second saddle point on the path by which water cleaves the Ge–Sn bond of the GeSn model compound GeH2(OH)-SnH3 in aqueous solution, 3 further explicit waters, in pure water, direct path with no adduct; at this point: H transfer; ωB97M-V/SMD//B3LYP-D4; IAO partial charge of the central Ge: 1.17 e; leaving Sn atom charge (IAO): 0.13 e
gas-phase dissociative electron attachment e⁻ + MoO(Me-amd)2 → Mo(Me-amd)2⁻ (rearranged) + O, Me-amd: N,N'-dimethylacetamidinato; B2GP-PLYP-D3(BJ)//ωB97X-D3(BJ) (remark: not checked against measurements; spin-contaminated); reaction threshold energy from thermochemistry at 0 K: 7.75 eV